compound & method & interfacial work of separation [J m⁻²] & shortest film–substrate distance [Å] & ΔΦ (Ti relative to TiN) [eV] \\
\hline
P63/mmc Ti(0001) on Fm-3m TiN(100), fit 2 & r2SCAN+rVV10 & 3.34 & 2.05 & 1.83 \\